First-principles data

[r2SCAN] ordered ScSe0.2S0.8 (No. 71): DOS within ~0.2 eV of E_F = 0.545 states/eV per atom
[PBEsol] y-YPS, under +2.25% shear between [001] and [010]: electron effective mass m* = 0.47 m_0
[r2SCAN] SrCaNi8Sn4 (No. 97), (110) in-plane biaxial strain of +0.8%: (110) out-of-plane strain = -1.060 %
[PBEsol] BaSrPbF6 (Imm2), +1% uniaxial strain along [100]: cell volume per atom = 17.5 Å3/atom
[LDA] Bi2Te3 (Fmm2) (remark: doubtful: it includes the strain energy of another functional's geometry): formation energy = -0.19 eV per atom; vs measured: Bi2Te3 (hexagonal, R-3m): formation enthalpy = -78.7 kJ/mol (298 K)
[r2SCAN] Bi2Si3O9 (No. 176), +1.2% [1-100] uniaxial strain: hole effective mass m_h* harmonically averaged over directions = 2.030 m_0, strain energy per atom = 0.624 meV/atom, stress along the uniaxial loading direction (positive for tension) = 1.450 GPa
[MS-B86bl] SrTa2Sb2O11 (No. 8): theoretical band gap = 2.39 eV
[PBEsol] BaRhO6Br (No. 149), with the lattice vectors of BaRhO6I: Hill-averaged shear modulus G_H = 37.55 GPa, E_Hill = 95.54 GPa, elastic stiffness constant C11 = 150.8 GPa, elastic stiffness constant C12 = 57.14 GPa, elastic stiffness constant C13 = 33.56 GPa, elastic stiffness constant C33 = 99.16 GPa
[sX-LDA] Cs2NiBrCl5 (No. 107), (001) in-plane biaxial strain of +2.4%: theoretical band gap = 1.36 eV
[r2SCAN+rVV10] WV3S4Te4 (No. 187): DOS within ~0.4 eV of E_F = 0.356 states/eV per atom, near-E_F spin polarization = -14.63 %, maximum atom-resolved spin moment = 1.252 μB
[LDA] In3Al2N4Sb (No. 160), under 4.5 GPa pressure: theoretical band gap = 0.00 eV
[PET-MAD-S 1.6 (machine-learned potential)] In9SnBi2 (No. 123), (001) in-plane biaxial strain of +1%: cell volume per atom = 27.3 Å3/atom
[PET-OMat-S (machine-learned potential)] UPt4Ag (No. 216): cell volume per atom = 17.9 Å3/atom
[TPSS] TaW2S6 (Cm), +1.6% uniaxial strain along [010]: DOS within ~0.2 eV of E_F = 0.294 states/eV per atom
[r2SCAN] PbSn2MgTe4 (No. 25) (remark: doubtful: the gap is so narrow that the bands may be crossed or inverted): theoretical band gap = 0.14 eV
[HSE06] In3PAs2 (Pm), Pm order with 50% unlike pairs: energy per atom referenced to the Pm-ordered phase with 44% unlike pairs = 0.763 meV/atom